DFT results

r2SCAN gives Sn<sub>8</sub>PdCuLa<sub>4</sub> (space group Cm) a density of states within about 0.4 eV of the Fermi energy of 0.349 states/eV per atom.
r2SCAN gives Mn<sub>2</sub>SrN<sub>3</sub> (space group Cmcm) (lattice parameters set to BaMn<sub>2</sub>N<sub>3</sub> values) a density of states within about 0.4 eV of the Fermi energy of 0.529 states/eV per atom.
optB86b-vdW+SOC gives Al<sub>10</sub>WNb (space group P312) a density of states within about 0.4 eV of the Fermi energy of 0.394 states/eV per atom.
PBEsol gives CdAgCr<sub>4</sub>Se<sub>8</sub> (space group F-43m) a density of states within about 0.4 eV of the Fermi energy of 0.325 states/eV per atom, a spin polarization near the Fermi level of 73.96 %, a G<sub>VRH</sub> of 17.27 GPa, an E<sub>VRH</sub> of 48.21 GPa, an elastic constant C<sub>11</sub> of 96.74 GPa and an elastic constant C<sub>12</sub> of 67.19 GPa.
PBEsol gives Cr<sub>3</sub>Zr<sub>4</sub>C<sub>2</sub>N<sub>5</sub> (space group R3m) a density of states within about 0.4 eV of the Fermi energy of 0.424 states/eV per atom, a spin polarization near the Fermi level of 24.16 % and a maximum local spin moment of 2.099 μB.
r2SCAN gives Co2PtAl4 (space group R3m) (R3m order with 75% unlike pairs) a density of states within about 0.4 eV of the Fermi energy of 0.432 states/eV per atom and a ΔE relative to the R-3m ordered structure (100% unlike pairs) of -29.14 meV/atom.
r2SCAN+D3(BJ) gives Bi<sub>2</sub>PTe<sub>3</sub> (space group Cm) a density of states within about 0.4 eV of the Fermi energy of 0.135 states/eV per atom.
r2SCAN+rVV10 gives CdZnCu<sub>2</sub>Mg<sub>4</sub>Ba<sub>2</sub> (space group P4mm) (remark: doubtful) a density of states within about 0.4 eV of the Fermi energy of 0.580 states/eV per atom.
r2SCAN gives Pb<sub>4</sub>Sn<sub>5</sub>Si<sub>3</sub> (space group P3m1) a density of states within about 0.4 eV of the Fermi energy of 0.195 states/eV per atom.
r2SCAN+SOC gives Ir2Sn (space group Pnma) a density of states within about 0.4 eV of the Fermi energy of 0.526 states/eV per atom.
HSE06+D3(BJ) predicts that NbHf<sub>3</sub>Se<sub>8</sub> (space group P-6m2) (lattice parameters set to Mo<sub>3</sub>NbSe<sub>8</sub> values) has a density of states within about 0.4 eV of the Fermi energy of 0.222 states/eV per atom.
LDA predicts that Ni<sub>2</sub>Ge<sub>3</sub>Si (space group Aem2) has a density of states within about 0.4 eV of the Fermi energy of 0.355 states/eV per atom.
PBEsol predicts that Sn<sub>3</sub>Cu<sub>5</sub>Ni<sub>4</sub> (space group P3m1) has a density of states within about 0.4 eV of the Fermi energy of 0.466 states/eV per atom.
r2SCAN predicts that Pt4CoNi (space group P4/nmm) (+4.5% shear strain between [110] and [001]) has a density of states within about 0.4 eV of the Fermi energy of 0.853 states/eV per atom, a spin polarization near the Fermi level of -47.27 % and a maximum local spin moment of 2.196 μB.
PBEsol gives CuFe<sub>2</sub>ScZr<sub>2</sub> (space group I4mm) a density of states within about 0.4 eV of the Fermi energy of 0.740 states/eV per atom.
LDA gives Au<sub>3</sub>CuNi<sub>2</sub>Pt<sub>6</sub>Rh<sub>4</sub> (space group P1) a density of states within about 0.4 eV of the Fermi energy of 1.369 states/eV per atom, a spin polarization near the Fermi level of -4.06 % and a maximum local spin moment of 0.370 μB.
HSE06 gives Sr9Cd4Bi9 (space group Pbam) (-1% biaxial strain in the (010) plane) a density of states within about 0.4 eV of the Fermi energy of 0.232 states/eV per atom, an E<sub>strained</sub> − E<sub>unstrained</sub> of 1.315 meV/atom and a direction-averaged in-plane stress σ<sub>ip</sub> (positive for tension) of -0.640 GPa.
LDA predicts that Ni<sub>7</sub>Ge<sub>2</sub>Si<sub>2</sub> (space group P3m1) has a density of states within about 0.4 eV of the Fermi energy of 0.520 states/eV per atom.
r2SCAN gives WMoBaO<sub>6</sub> (space group P-31c) a density of states within about 0.4 eV of the Fermi energy of 0.267 states/eV per atom, a spin polarization near the Fermi level of 99.24 %, a maximum local spin moment of 1.571 μB and an energy relative to the ordered P312 structure of 0.050 meV/atom.
WC gives MoNb<sub>2</sub>Se<sub>8</sub> (space group C2/m) a density of states within about 0.4 eV of the Fermi energy of 0.564 states/eV per atom.
PBEsol predicts that Zn<sub>4</sub>Cu<sub>4</sub>ScYSr<sub>2</sub> (space group C2/m) has a density of states within about 0.4 eV of the Fermi energy of 0.726 states/eV per atom, a G<sub>VRH</sub> of 18.10 GPa, an E<sub>VRH</sub> of 49.18 GPa, a Poisson's ratio ν<sub>H</sub> in the Hill approximation of 0.358, a polycrystalline longitudinal sound velocity of 3.782 km s⁻¹ and a speed of sound (shear waves, polycrystal) of 1.777 km s⁻¹.
revTPSS predicts that SnAuSb (space group P4<sub>2</sub>22) has a density of states within about 0.4 eV of the Fermi energy of 0.397 states/eV per atom.
r2SCAN+rVV10 gives Ga<sub>3</sub>Al<sub>5</sub>Co<sub>6</sub> (space group Pm) (Pm chemical order, 50% hetero-pairs) a density of states within about 0.4 eV of the Fermi energy of 0.663 states/eV per atom.
r2SCAN+SOC gives Pb<sub>2</sub>AgCu<sub>3</sub>Te<sub>6</sub> (space group P1) a density of states within about 0.4 eV of the Fermi energy of 0.465 states/eV per atom.
r2SCAN predicts that Co6NiTa2Sn2 (space group P3m1) has a density of states within about 0.4 eV of the Fermi energy of 1.038 states/eV per atom.
HSE12s predicts that D024 Ni<sub>3</sub>Ti has a density of states within about 0.4 eV of the Fermi energy of 0.150 states/eV per atom.
r2SCAN+rVV10 predicts that Ge<sub>3</sub>Si<sub>5</sub>C<sub>8</sub> (space group P3m1) has a density of states within about 0.4 eV of the Fermi energy of 0.197 states/eV per atom.
TPSS predicts that VNb<sub>2</sub>N<sub>3</sub> (space group Cm) has a density of states within about 0.4 eV of the Fermi energy of 0.283 states/eV per atom.
PBEsol predicts that C6GeSi5 (space group P3m1) has a density of states within about 0.4 eV of the Fermi energy of 0.129 states/eV per atom.
LDA+SOC predicts that PuPd2Si2 (space group I4/mmm) (+0.8% biaxial strain in the (110) plane) has a density of states within about 0.4 eV of the Fermi energy of 1.381 states/eV per atom, a maximum local spin moment of 4.439 μB and a max. abs. orbital moment on a single atom of 2.785 μB.
HSE06 gives SnAlPd<sub>2</sub> (space group P2<sub>1</sub>/c) (under uniaxial strain of -1.6% in the [001] direction) a density of states within about 0.4 eV of the Fermi energy of 0.220 states/eV per atom, an E<sub>strained</sub> − E<sub>unstrained</sub> of 1.609 meV/atom and a σ (uniaxial, tension positive) of -1.825 GPa.
LDA gives Sn<sub>3</sub>Pd<sub>2</sub>Ni<sub>6</sub>Sb (space group Pmm2) a density of states within about 0.4 eV of the Fermi energy of 0.654 states/eV per atom.